DFT results

At the PBEsol+DMFT at 600 K, paramagnetic level, CuO (cupric oxide) [P4_2/mmc, No. 131] (double counting: following, kelvin: 600) shows a largest long-time local moment (z component, paramagnetic DMFT) of 0.8 μB and a maximum DMFT instantaneous local moment √⟨m_z²⟩ of 0.93 μB.